First-principles data

r2SCAN+rVV10//rev-vdW-DF2 run on CH2NH adsorbed on Al-terminated D023-ZrAl3(110) (remark: the same calculation in rev-vdW-DF2 missed its lab check on binding energies) finished: ΔG_ads (harmonic approximation, 200 °C, 10 Pa) = -0.58 eV, ΔG_ads (harmonic approximation, 300 °C, 10 Pa) = -0.31 eV, ΔG_ads (harmonic approximation, 400 °C, 10 Pa) = -0.04 eV
RPBE//rev-vdW-DF2 run on CH₃CCH on the Al/Cu-terminated (101) facet of the θ phase of CuAl₂ (remark: the same calculation in rev-vdW-DF2 missed its lab check on binding energies) finished: ΔG_ads (harmonic approximation, 200 °C, 10 Pa) = 0.09 eV, ΔG_ads (harmonic approximation, 300 °C, 10 Pa) = 0.35 eV, ΔG_ads (harmonic approximation, 400 °C, 10 Pa) = 0.61 eV
rev-vdW-DF2 run on tmeda adsorbed on Al-terminated NiAl(100), tmeda: tetramethylethylenediamine (remark: this method missed its lab check on binding energies) finished: ΔG_ads (harmonic approximation, 200 °C, 10 Pa) = -0.19 eV, ΔG_ads (harmonic approximation, 300 °C, 10 Pa) = 0.12 eV, ΔG_ads (harmonic approximation, 400 °C, 10 Pa) = 0.42 eV
optB88-vdW//rev-vdW-DF2 run on CH3CH(CH3)NCHCH3 adsorbed on Al/Cu-terminated η2-CuAl(001) (axes b < c < a) (remark: the same calculation in rev-vdW-DF2 missed its lab check on binding energies) finished: ΔG_ads (harmonic approximation, 200 °C, 10 Pa) = -0.46 eV, ΔG_ads (harmonic approximation, 300 °C, 10 Pa) = -0.17 eV, ΔG_ads (harmonic approximation, 400 °C, 10 Pa) = 0.13 eV